| Crystal | Space group | System | Functional | Substitution energy [eV] |
|---|---|---|---|---|
| ZrNiSi2 | Cmcm | cobalt substitutional on nickel (Co_Ni), 1-in-8 replacement | DFT (r2SCAN) | 0.16 |